DFT results

When Mg2Zn2SeTe3 (space group P-4m2, No. 115) is calculated with PET-OMat-S (machine-learned potential) (remark: without LO-TO splitting), the highest-frequency Γ mode without LO–TO splitting is 299 1/cm.
When InSnO3 (space group P-31m, No. 162) is calculated with rVV10 (remark: without LO-TO splitting), the highest-frequency Γ mode without LO–TO splitting is 652 1/cm.
We ran r2SCAN meta-GGA on CsKSe (space group R-3m, No. 166) (remark: without LO-TO splitting) and found that its highest-frequency Γ mode without LO–TO splitting is 130 1/cm.
We ran r2SCAN meta-GGA on Al2B3N4P (space group Imm2, No. 44) (remark: without LO-TO splitting) and found that its highest-frequency Γ mode without LO–TO splitting is 1030 1/cm.